Simulation summary

Crystal, Space group, System, Functional, Remark, Result
Mg1 O1, -, Al_i center, r2SCAN with HSE06 band edges, further charges may be stable, free-to-bound emission linewidth at 300 K (hole capture in charge state +2) 0.95 eV
triclinic C32H28N4NiO8, "P-1, No. 2", -, r2SCAN+rVV10, -, bulk interlayer spacing 3.12 Å; shortest interatomic distance between layers 1.88 Å
orthorhombic Bi1 Mo1 O8 P1 Rb2(011) slab, "Ibca, No. 73", Rb termination above BiO, r2SCAN meta-GGA, -, surface formation energy 0.39 J/m2
tetragonal Al2 Ca1 Te4, "P4/nbm, No. 125", Te_i center, r2SCAN+rVV10 with HSE06 band edges, -, free-to-bound emission linewidth at 300 K (hole capture in charge state +1) 0.38 eV
K2NiF4-type K2MnF4(001) slab, -, F termination above K, r2SCAN+U, -, surface formation energy 0.26 J/m2
orthorhombic Hf1 O2, "Pca21, No. 29", W_Hf center, HSE06 hybrid DFT, -, metastable (1-/2-) level relative to the valence band maximum 5.24 eV; metastable (1-/2-) level's depth below the conduction band minimum 0.85 eV; metastable (2-/3-) level relative to the valence band maximum 5.11 eV; metastable (2-/3-) level's depth below the conduction band minimum 0.98 eV
α-quartz GeO2, "P3121, No. 152", Hf_Ge center, HSE06 hybrid DFT, shallow levels aren't counted, q_max (most positive stable charge) 1 e; min. stable charge state 0 e
tetragonal As2 Fe1 In1 O8(100) slab, "I-4m2, No. 119", "2 O termination above FeInAs2O4, from the bulk band edges", r2SCAN+U, -, electron affinity (EA) 5.74 eV